First-principles data

[ωB97M-V//ωB97X-D3(BJ)] gaseous ScCl(NMe2), name: chloro(dimethylamido)scandium (remark: not checked against measurements): adiabatic electron affinity = 0.93 eV
[HSE06] alpha-Ge, P–Al complex (P_Ge–Al_Ge), in its lowest form at each charge: change in formation energy at a hydrostatic volume change of -1.5% (charge 0) = -22 meV, change in formation energy at a hydrostatic volume change of +1.5% (charge 0) = 21 meV, change in formation energy at -2% biaxial strain in the (001) plane in the most favourable orientation (charge 0) = -44 meV, change in formation energy at +2% biaxial strain in the (001) plane in the most favourable orientation (charge 0) = 31 meV, change in formation energy at -1% strain under uniaxial stress along [110] in the most favourable orientation (charge 0) = -11 meV, change in formation energy at +1% strain under uniaxial stress along [110] in the most favourable orientation (charge 0) = 7 meV
[LAK on r2SCAN geometries] a-InGaZnO₄ (low density, 4.75 g/cc), O atom (bonded to 1 In, 1 Ga and 1 Zn; 2.72 Å from the defect) at interstitial H (charge +1; as a hydroxyl; nearest metals Ga at 2.4 Å, Zn at 2.6 Å, In at 2.7 Å, Ga at 3.2 Å and Zn at 3.3 Å) (remark: such values missed their lab check; a learned potential made the glass; includes a lasting rearrangement of the glass): quadrupole coupling C_Q of ¹⁷O = 4.70 MHz
[DD-PBE0 on HSE06 geometries] wurtzite AlN (space group P63mc), Ge on Al's site next to a vacancy of N, charge -1, spin 1/2, about Cs symmetry, nucleus: Ge with 3 N at 1.98 to 2.01 Å, part of the defect, 2.86 Å from the atom with the most spin (remark: this charge is never the stable one; the isotropic part lacks core polarization): isotropic ⁷³Ge hyperfine coupling a = 30.2 MHz, axial ⁷³Ge hyperfine coupling b (A∥ = a + 2b) = -2.79 MHz
[r2SCAN+rVV10] hydroxylated (1̄11) surface of monoclinic HfO₂ with 2.3 terminal OH/nm² and 2.3 bridging OH/nm², band of the torsion of OH bonded to Hf (one mode per cell) at the reacting site before the step O-H* + Ru(EtCp)(dmpd) → O-Ru(EtCp)* + Hdmpd (dmpd = 2,4-dimethylpentadienyl), 1.3 nm² cell: share of the named motion in the band = 70 %
[r2SCAN+rVV10] Ba-substituted polar orthorhombic HfO₂ with Ba on 6.25% of cation sites and 3.12% of the O sites vacant to compensate it, clamped to the polar phase's (111) plane at +2% biaxial strain, in its own lowest orientation, one quasi-random Hf30Ba2O62 cell (remark: not checked against measurements): energy relative to the polar Pca21 film = 0.0 meV per formula unit
[r2SCAN on r2SCAN+rVV10 geometries] amorphous Si₄₀O₇₀ (SiOₓ, x = 1.75), reaction Si-Si + H2 → Si-H + H-Si of one molecule with one Si-Si bond, at one 2.35 Å bond picked as typical, with the attacked Si bonded to 3 O and 1 Si, and the leaving Si to 3 O and 1 Si at angles of 105°, 112° and 116° to the bond (remark: barely checked against measurements; the glass is a bond-switching model; other bonds change too; probably about 0.2 eV too low, to judge by coupled cluster on molecules): transition-state energy (relative to the free gas and the empty glass) = 2.79 eV, activation barrier (from the molecule's lowest state beside the bond) = 2.80 eV
[rev-vdW-DF2] hydroxylated α-cristobalite SiO₂(101) (single silanols, 4.9 OH/nm²), band of the rock of CH3 bonded to Al (the higher in wavenumber of 2 such; 3 modes per cell) at the reacting site after the step O-SiMe3* + [AlMe2(OiPr)]2 → O-Al2Me3(OiPr)2* + SiMe4 (earlier: SiMe3(NMe2) binds at O-H and loses NMe2 as HNMe2), 1.6 nm² cell (remark: such values missed their lab check in r2SCAN+rVV10; the product may have lower forms; less sure, as it couples to atoms that were held): harmonic wavenumber (intensity-weighted mean) = 717 cm-1
[r2SCAN+rVV10] bare Mo(110), band of the bend of SiH bonded to four Mo (the lower in wavenumber of 2 such; one mode per cell) at the reacting site after the step SiH3* → SiH2* + H* (earlier: SiH4 dissociates at its bond to H), 1.1 nm² cell (remark: such values missed their lab check in r2SCAN+rVV10; the product may have lower forms): harmonic wavenumber = 464 cm-1, harmonic wavenumber with D in place of H = 337 cm-1
[HSE06] diamond cubic Si (space group Fd3̄m), Sn–Au complex (Sn_Si–Au_Si), charge 0, spin 1/2, about Cs symmetry, nucleus: Au with 3 Si at 2.36 to 2.40 Å and 1 Sn at 2.67 Å, part of the defect, 2.4 Å from the atom with the most spin (remark: transition-metal guests' couplings missed their lab check; the orbital term is left out, and may be large): principal ¹⁹⁷Au hyperfine value (smallest in size) = 8.19 MHz, principal ¹⁹⁷Au hyperfine value (middle in size) = -43.0 MHz, principal ¹⁹⁷Au hyperfine value (largest in size) = -58.5 MHz, core-polarization part of the isotropic ¹⁹⁷Au hyperfine coupling = -3.84 MHz
[LAK on r2SCAN geometries] amorphous ternary oxide containing gallium and zinc in a mole ratio of 1 to 1, O atom (bonded to 1 Ga and 2 Zn; 2.96 Å from the defect) at an O vacancy with one H 2.2 Å away (charge -1; as H on metal; the missing O was bonded to 1 Ga and 3 Zn; the metals nearest to the vacant site are Zn at 1.5 Å, Zn at 1.9 Å, Zn at 2.1 Å, Ga at 2.3 Å and Ga at 3.4 Å) (remark: such values missed their lab check; a learned potential made the glass; the structure isn't a minimum in HSE06; metals trap two of the electrons): quadrupole coupling C_Q of ¹⁷O = 4.47 MHz
[DD-r2SCAN] wurtzite OZn, P substitutional on O (P_O), net spin 1 μB at charge +6 and 0 μB at charge +5 (remark: it has rearranged away from the named sites; the same atoms are lower as another defect; an unsure charge correction; such values missed their lab check): relaxation energy (charge +6, from the geometry of charge +5) = 1.22 eV, Huang Rhys factor (charge +6, from the geometry of charge +5) = 81, effective phonon energy (charge +6, along the +6/+5 configuration coordinate) = 13 meV, relaxation energy (charge +5, from the geometry of charge +6) = 1.01 eV, Huang Rhys factor (charge +5, from the geometry of charge +6) = 71, effective phonon energy (charge +5, along the +6/+5 configuration coordinate) = 12 meV
[r2SCAN ΔSCF on r2SCAN+rVV10 geometries] bare θ-TaN(0001), ending in Ta, F atom (bonded to 3 Ta of the surface; one of 2 alike) of reacted MoF6 (split into F4Mo (on Ta) and 2 × F (on Ta)), coverage 1.12 per nm² (remark: its lab check passed, but had no case like this; the surface is metastable, as it has a lower form; other products may be lower): core-level F 1s binding energy (from the Fermi level, calibrated to one measured line) = 685.79 eV
[harmonic transition-state theory on optB88-vdW//rev-vdW-DF2] the reaction Hf(cyclo[CCHCHCHCH])CpCl* → HfCpCl* + cyclo[CCHCHCHCH]* on Hf/N-terminated HfN(100) (remark: the same calculation in rev-vdW-DF2 missed its lab check on barriers): log10 of the forward rate constant in s⁻¹ (200 °C) = -0.6, log10 of the forward rate constant in s⁻¹ (300 °C) = 1.6, log10 of the forward rate constant in s⁻¹ (400 °C) = 3.2, log10 of the backward rate constant in s⁻¹ (300 °C, per site at unit coverages) = 7.8
[rev-vdW-DF2 on r2SCAN+rVV10 geometries] glassy In₂O₃, reaction In-O + CH3OH → In-OCH3 + H-O of one molecule with one In-O bond, at one 2.24 Å bond picked for a low transition state, with the attacked In bonded to 5 O, and the leaving O to 4 In at angles of 97°, 101° and 135° to the bond (remark: the same calculation in r2SCAN+rVV10 missed its lab check on reaction energies; a learned potential made the glass; other bonds change too; the search is unsure in glasses with a metal; the molecule falls apart with no barrier): reaction energy (from the free gas and the empty glass, negative if favourable) = 2.22 eV
[harmonic transition-state theory on r2SCAN+rVV10//rev-vdW-DF2] reaction Si₂Cl₆* → 2 SiCl₃* on Si-terminated C54-TiSi₂(111) precovered with 1.7 C₆H₆ per nm², 1.82 nm² cell (remark: the same calculation in rev-vdW-DF2 missed its lab check on clean surfaces' barriers; only an estimate, as no saddle converged; may be too fast, as any rise to the separated fragments isn't counted): log10 of the forward rate constant in s⁻¹ (200 °C) = 4.8, log10 of the forward rate constant in s⁻¹ (300 °C) = 6.1, log10 of the forward rate constant in s⁻¹ (400 °C) = 7.1, log10 of the reaction probability per collision from the gas (300 °C, if the layer doesn't block it) = -5.4
[PBEsol] pristine Ru(0001), band of the skeletal bend at B bonded to two F and Ru (mixed with the Ru-F stretch of F bonded to B and Ru; the higher in wavenumber of 2 such; one mode per cell) at the reacting site before the step F* + BF2* → BF3 (earlier: BF3 dissociates at its bond to F), 1.0 nm² cell (remark: not checked against measurements): infrared intensity (per cell, field normal to the surface) = 10 km/mol
[HSE06-D3(BJ)//r2SCAN+rVV10] bare GaN(10-10), etch step *GaBr + HBr(g) → *GaBr-Br + H (on 1 N), where Br is shared with Ga (HBr splitting its H-Br bond; once the site has reacted with 1 HBr), 0.99 nm² cell (remark: not checked against measurements; a barrierless path may exist; the molecule first splits at other atoms; the product isn't quite the equation's; the saddle may be that of another motion): reverse barrier (from an intermediate) = 2.53 eV
[r2SCAN-D4//ωB97X-D3(BJ)] gas-phase oxidative addition of CH₃CH₂I at Rh(hfac)(CO) to form Rh(C₂H₅)(hfac)I(CO), hfac: hexafluoroacetylacetonate (remark: the same calculation in ωB97M-V missed its lab check on activation energies; backside and radical paths weren't searched): activation enthalpy at 298 K (from separated reactants, singlet path) = -72.4 kJ/mol
[PBE0-D3(BJ)//ωB97X-D3(BJ)] gas-phase reactant complex (RC) in which CH3CH(CH3)OH meets Pt(acac)2 ahead of protolytic exchange to Pt(CH3CH(CH3)O)(acac) + Hacac, singlet; Hacac: acetylacetone (enol), acac: acetylacetonate (remark: not checked against measurements): enthalpy at 298 K relative to the separated reactants = -32.3 kJ/mol
[r2SCAN] amorphous In-Ga-Zn oxide (In:Ga:Zn = 2:1:3), O atom (bonded to 2 In and 1 Ga; 2.95 Å from the defect) at an O vacancy holding one H (charge -1; as H on metal; the missing O was bonded to 2 In, 1 Ga and 1 Zn; nearest metals In at 1.8 Å, In at 2.2 Å, Ga at 2.4 Å, Zn at 2.8 Å and Zn at 3.4 Å) (remark: not checked against measurements; a learned potential made the glass; it may ionize in a larger cell; metals trap two of the electrons, and in HSE06 such forms are almost never as stable as charge +1; includes a lasting rearrangement of the glass; without the cell's charged background, about 0.2 eV higher per unit of positive charge; with the core hole its sign may differ): initial-state O 1s binding-energy shift (relative to its element's mean in the defect-free film) = -0.44 eV, initial-state O 1s binding-energy shift (relative to the same atom without the defect) = -0.07 eV
[PBEsol] Fe/MgO(100) (single adatom, bare surface) (remark: the same calculation in r2SCAN+rVV10 missed its lab check on barriers): hopping diffusion barrier in the easiest direction = 0.708 eV
[RPBE//r2SCAN+rVV10] (2×1) Si₀.₅Ge₀.₅(100) with one hydrogen atom chemisorbed on each atom of the surface dimers, etch step (*Ge)(*Si)(*SiH)Ge(OH) + H2O(g) → (*Ge)(*SiH)Ge(OH)2 + *SiH (H2O breaking the Ge-Si back bond), at the Ge that starts bonded to O at 1.81, Si at 2.40, Si at 2.48 and Ge at 2.45 Å, whose 2.40 Å bond breaks, 1.22 nm² cell (remark: r2SCAN+rVV10 missed its lab check on barriers; one random arrangement of the alloy): activation barrier (from the adsorbed state) = 1.76 eV, transition-state energy (relative to the separated reactants) = 1.74 eV, reverse barrier = 1.03 eV
[HISS] a Si dangling bond (backed by two O and one Si) near the interface of SiO2 on Si(111), 1.4 Å into the amorphous SiO2 from interface 1, total charge 0, reaction: Si• + NH3 → Si-NH2 + H (remark: one path at one site in one model; the bonds that change differ from those named; the released atom ends up bonded, not free; only one step of a longer route, starting from an intermediate; not checked against measurements): reverse barrier = 0.45 eV
[r2SCAN] interstitial O near the polar-face SiO₂/4H-SiC interfaces, model 3, 4.6 Å into the 4H-SiC from interface 1, the Si face, (0001), of 4H-SiC against SiO2, bonded to 1 C + 1 Si at charge 0, bonded to 3 Si at charge -2, Fermi level at the VBM of 4H-SiC, against O2 molecules (remark: one site in one model; not checked against measurements): formation energy (charge 0) = 0.65 eV, formation energy (charge -1) = 3.62 eV, formation energy (charge -2) = 5.34 eV
[rev-vdW-DF2//r2SCAN+rVV10] adsorbate-free β-Ga₂O₃(010), etch step SOCl2(g) → Cl (on 2 Ga) + SOCl (on 1 Ga and 1 O) (SOCl2 breaking its S-Cl bond), 1.37 nm² cell (remark: not checked against measurements; the surface is metastable, as it has a lower form): activation barrier (from the adsorbed state) = 0.01 eV, transition-state energy (relative to the separated reactants) = -1.15 eV, reverse barrier = 1.51 eV
[r2SCAN on HSE06 geometries] β-N₄Si₃, Ti–C complex (Ti_Si–C_Si), charge +1, spin 1/2, about C1 symmetry, nucleus: Si with 4 N at 1.72 to 1.73 Å, 1.72 Å from the atom with the most spin, the higher in isotropic coupling's size of 2 such (remark: the isotropic part lacks core polarization): isotropic ²⁹Si hyperfine coupling a = 32.3 MHz, axial ²⁹Si hyperfine coupling b (A∥ = a + 2b) = 0.46 MHz
[rev-vdW-DF2] elementary step IrH(PF₃)₄* → Ir(PF₃)₄* + H* on CO-covered Ir(111) with 5.6 preadsorbed CO per nm², 1.61 nm² cell (remark: this method missed its lab check on clean surfaces' barriers; the barrier may be too high, as the path starts above the reactants' lowest state): energy of the transition state relative to the gas-phase reactant = 0.65 eV
[r2SCAN+rVV10] OH-terminated α-Al₂O₃(0001) with 15.3 bridging OH nm⁻², band of the antisymmetric deformation of CH3 bonded to Si (6 modes per cell) at the reacting site before the step O-SiMe3* + TiCl4 → O-TiCl3* + SiMe3Cl (earlier: SiMe3(NMe2) binds at O-H and loses NMe2 as HNMe2), 1.4 nm² cell (remark: such values missed their lab check in r2SCAN+rVV10): harmonic wavenumber of the band's lowest mode = 1448 cm-1, harmonic wavenumber of the band's highest mode = 1489 cm-1
[r2SCAN+rVV10] Mg-Sn codoped zincblende GaN with 16.7% and 16.7% of the cations replaced, respectively, stress-free, one quasi-random Ga32Mg8Sn8N48 cell (remark: not checked against measurements): lattice constant a = 4.594 Å
[harmonic transition-state theory on RPBE//rev-vdW-DF2] HCOOH* → HCOO* + H* on EtCp-precovered Rh(211) (1.7 EtCp/nm²), 1.78 nm² cell (remark: any barrier to entering the layer is left out): log10 of the reaction probability per collision from the gas (300 °C, if the layer doesn't block it) = -2.9
[r2SCAN+rVV10] tetragonal (P42/nmc) HfO2 with La on 6.25% of the cation sites and W on 3.12% of the cation sites, stress-free, one quasi-random Hf29La2WO64 cell (remark: the tetragonal cell is distorted, and is tetragonal only on average): density = 10.208 g/cm³, effective polar phonon frequency = 191 cm-1